N-type carriers in triclinic MgSb2F12 in P-1, #2 was studied in r²SCAN + SOC, where its Seebeck coefficient at 300 K (doping 1e+18 per cm³) equals -463 μV/K, its Seebeck coefficient at 300 K (doping 1e+19 per cm³) equals -269 μV/K, its Seebeck coefficient at 300 K (doping 1e+20 per cm³) equals -103 μV/K and its Seebeck coefficient at 300 K (doping 1e+21 per cm³) equals -24 μV/K.
FeGaF6 in R-3 (at 300 K) was studied in r²SCAN+U, where its lattice thermal conductivity equals 8.6 W/(m K), its isotopically pure lattice thermal conductivity equals 8.6 W/(m K), its lattice thermal conductivity in 100 nm grains equals 6.6 W/(m K), its lattice thermal diffusivity equals 3.1 mm²/s, its isochoric heat capacity equals 2.82 MJ/(m³ K) and its heat capacity weighted anharmonic linewidth percent of frequency equals 2.2.
α-Li3AlH6 was studied in r²SCAN, where its mean phonon frequency (Li) equals 309 cm-1, its mean phonon frequency (Al) equals 297 cm-1 and its mean phonon frequency (H) equals 1037 cm-1.
Within r²SCAN+rVV10 and r²SCAN, Ba4SrTe5 in I4/mmm is found to have a strongest infrared line of 104 cm-1, a strongest infrared line's intensity of 631 km/mol, a total infrared intensity of 1449 km/mol and a highest polar longitudinal frequency of 151 cm-1.
Within r²SCAN + SOC, rhombohedral ordered Cd0.8Zn0.2S in R3m, #160 is found to have a undoped conductivity over relaxation time (900 K) of 0.00029 ×10¹⁸ per Ω m s.
Within r²SCAN, tetragonal MgP2 in P4_32_12, #96 is found to have an elastic constant (C11) of 81.4 GPa, an elastic constant (C12) of 48.3 GPa, an elastic constant (C13) of 43.0 GPa, an elastic constant (C33) of 93.6 GPa, an elastic constant (C44) of 24.8 GPa and an elastic constant (C66) of 37.3 GPa.
orthorhombic ordered MgSn0.5Ge0.5N2 in Pmn2_1, #31 was studied in r²SCAN (remark: signs depend on the cell's orientation), where its electrons' part of the Pockels coefficient (r33) equals -0.07 pm/V, its electrons' part of the Pockels coefficient (r23) equals -0.20 pm/V, its electrons' part of the Pockels coefficient (r13) equals -0.07 pm/V, its electrons' part of the Pockels coefficient (r51) equals -0.07 pm/V and its electrons' part of the Pockels coefficient (r42) equals -0.18 pm/V.
Within r²SCAN, HfNiSn half-Heusler (at a temperature of 600 K) is found to have a cubic forces at classical thermal displacements percent of harmonic of 17, a four phonon percent of heat carrying phonons scattering of 7 and a tunnelling percent of conductivity of 1.
trigonal BaNiTeO6 in P312, #149 was studied in r²SCAN+U, where its static dielectric constant equals 10.5.
Within r²SCAN and r²SCAN+rVV10, rhombohedral Ba8SrSb6 in R-3, #148 is found to have a static dielectric constant of 17.3.
Holes in Ba2TiOF6 in Cc was studied in r²SCAN + SOC, where its highest power factor over relaxation time (300 K) equals 15 ×10¹⁰ W/(m K² s), its highest power factor over relaxation time (600 K) equals 13 ×10¹⁰ W/(m K² s) and its highest power factor over relaxation time (900 K) equals 11 ×10¹⁰ W/(m K² s).
monoclinic ordered Rb0.5Li0.5F in C2/c, #15 was studied in r²SCAN, where its highest phonon frequency equals 639 cm-1, its highest longitudinal phonon frequency at gamma equals 639 cm-1, its mean phonon frequency equals 252 cm-1, its Debye temperature of the mean phonon frequency equals 483 K, its widest phonon gap equals 59 cm-1 and its zero point energy equals 46.9 meV/atom.
Within r²SCAN and r²SCAN+rVV10, tetragonal AgAlGeSe4 in I-4, #82 is found to have a largest Pockels coefficient of 5.78 pm/V, a largest n3r of 98.4 pm/V and a largest n3r over the permittivity along the field of 11.1 pm/V.
Within r²SCAN, tetragonal BaMg2Si2 in I4/mmm, #139 is found to have a percent change of axes for 1 percent of volume (a) of 0.30 and a percent change of axes for 1 percent of volume (c) of 0.39.
Within r²SCAN+U+rVV10, CdI2-type VCl2 is found to have a rms displacement along one axis at 0 K (V) of 0.047 Å and a rms displacement along one axis at 0 K (Cl) of 0.054 Å.
AgMnIn4S8 in R3m (at 600 K) was studied in r²SCAN (remark: metallic, and in good metals electrons carry most of the heat; the lattice part leaves out scattering by electrons, so may be too high), where its lattice thermal conductivity within one 100 nm grain (a) equals 0.91 W/(m K), its lattice thermal conductivity within one 100 nm grain (b) equals 0.91 W/(m K) and its lattice thermal conductivity within one 100 nm grain (c) equals 0.87 W/(m K).